## amorphous Si3N4 with 4.3×10¹⁴ cm⁻² NH2 and 4.3×10¹⁴ cm⁻² NH, reaction C3H7Cl2Si* + H2 → C3H8Cl2Si + H* at a full inhibitor layer of trichloro(propyl)silane (bound by Si(nPr)Cl3 + H* → SiC3H7Cl2* + HCl; 2.6 per nm²), 1.16 nm² cell, gas at 10 Pa
transition-state theory on r2SCAN+rVV10 results
remark: this method missed its lab check on layers' densities and losses; a higher saddle may lie on the way; its edge-sharing tetrahedra may be unusually reactive; one patch of a glass that a learned potential made; the loss may only thin the layer; the slab has a lower form
lg(r_net / s⁻¹) per site, competing pathways excluded, T = 150 °C: -21.7
lg(r_net / s⁻¹) per site, competing pathways excluded, T = 250 °C: -17.1
lg(r_net / s⁻¹) per site, competing pathways excluded, T = 350 °C: -14.0
lg(r_net / s⁻¹) per site, competing pathways excluded, T = 450 °C: -11.7

## bare W(110) slab, reaction Hf(NMe2)4 → Hf(NMe2)3* + NMe2* (Hf(NMe2)4 = tetrakis(dimethylamido)hafnium) at a full inhibitor layer of (diethylamino)trimethylsilane (bound by SiMe3(NEt2) → SiC7H18N* + ½ H2; 2.0 per nm²), 1.48 nm² cell, gas at 10 Pa
transition-state theory on optB88-vdW//r2SCAN+rVV10 results
remark: not checked against measurements; an unconfirmed saddle; its electronic state is in doubt; other bonds change too; the inhibitors move aside, over an unknown barrier; the product can fall back, so it assumes a further step that takes 1 s; with estimated vibrations
lg(r_net / s⁻¹) per site, competing pathways excluded, T = 150 °C: -28.8
lg(r_net / s⁻¹) per site, competing pathways excluded, T = 250 °C: -27.1
lg(r_net / s⁻¹) per site, competing pathways excluded, T = 350 °C: -25.9

## bare Cu(111) slab, reaction [CH3O3S]* + HfCl4 → Cl* + [CH3O3S]HfCl3* at a full inhibitor layer of methanesulfonic acid (bound by MeSO3H → CH3SO3* + ½ H2; 5.4 per nm²), 1.48 nm² cell, gas at 10 Pa
transition-state theory on optB88-vdW//r2SCAN+rVV10 results
remark: not checked against measurements; the reference layer relaxed to a lower form; with estimated vibrations
lg(r_net / s⁻¹) per site, competing pathways excluded, T = 150 °C: -3.4
lg(r_net / s⁻¹) per site, competing pathways excluded, T = 250 °C: -2.2
lg(r_net / s⁻¹) per site, competing pathways excluded, T = 350 °C: -1.7

## amorphous SiO2 film surface with an areal OH density of 4.1/nm², reaction O-H* + TiCl4 → O-TiCl3* + HCl at a full inhibitor layer of acetic acid (bound by AcOH + OH* → C2H3O2* + H2O; 3.4 per nm²), less one molecule per cell,, 1.45 nm² cell, gas at 10 Pa
transition-state theory on HSE06-D3(BJ)//r2SCAN+rVV10 results
remark: not checked against measurements; one patch of a glass that a learned potential made; the slab has a lower form; with estimated vibrations
lg(r_net / s⁻¹) per site, competing pathways excluded, T = 150 °C: 0.0
lg(r_net / s⁻¹) per site, competing pathways excluded, T = 250 °C: 0.0
lg(r_net / s⁻¹) per site, competing pathways excluded, T = 350 °C: 0.1

## amorphous Al2O3 with 7.2 OH per nm², reaction O-H* + WCl5 → O-WCl4* + HCl at a full inhibitor layer of acetic acid (bound by AcOH + OH* → C2H3O2* + H2O; 5.4 per nm²), 1.11 nm² cell, gas at 10 Pa
transition-state theory on HSE06-D3(BJ)//r2SCAN+rVV10 results
remark: not checked against measurements; a surface atom is drawn up, over an unknown barrier; an unconfirmed saddle; one patch of a glass that a learned potential made; other bonds change too; the reference layer relaxed to a lower form; the slab has a lower form; with estimated vibrations
lg(r_net / s⁻¹) per site, competing pathways excluded, T = 250 °C: -15.8
lg(r_net / s⁻¹) per site, competing pathways excluded, T = 400 °C: -12.4
lg(r_net / s⁻¹) per site, competing pathways excluded, T = 550 °C: -10.2

## bare Ru(0001) slab, reaction Mo(NtBu)2(NMe2)2 → Mo(NtBu)2(NMe2)* + NMe2* (Mo(NtBu)2(NMe2)2 = bis(tert-butylimido)bis(dimethylamido)molybdenum), 1.57 nm² cell, gas at 10 Pa
transition-state theory on r2SCAN+rVV10 results
remark: this method missed its lab check on sticking probabilities; a higher saddle may lie on the way; the saddle covers only part of the step; the saddle may be that of another motion
lg(r_net / s⁻¹) per site, competing pathways excluded, T = 150 °C: 4.2
lg(r_net / s⁻¹) per site, competing pathways excluded, T = 250 °C: 4.1
lg(r_net / s⁻¹) per site, competing pathways excluded, T = 350 °C: 4.1
lg(r_net / s⁻¹) per site, competing pathways excluded, T = 450 °C: 4.0

## amorphous HfO2 with 6.7 OH per nm², reaction O-H* + HfCl4 → O-HfCl3* + HCl at a full inhibitor layer of aniline (bound by aniline + OH* → C6H6N* + H2O; 4.2 per nm²), 1.19 nm² cell, gas at 10 Pa
transition-state theory on r2SCAN+rVV10 results
remark: not checked against measurements; one patch of a glass that a learned potential made; with estimated vibrations
lg(r_net / s⁻¹) per site, competing pathways excluded, T = 150 °C: -7.8
lg(r_net / s⁻¹) per site, competing pathways excluded, T = 250 °C: -6.7
lg(r_net / s⁻¹) per site, competing pathways excluded, T = 350 °C: -6.0